formula & method & interface separation energy [J/m2] & shortest interatomic distance across the interface [angstrom] & dipole-induced potential shift at the interface [eV] \\
\hline
CaO(100)/SrTiO₃(100) stack & r2SCAN+rVV10 & 1.27 & 2.14 & -2.45 \\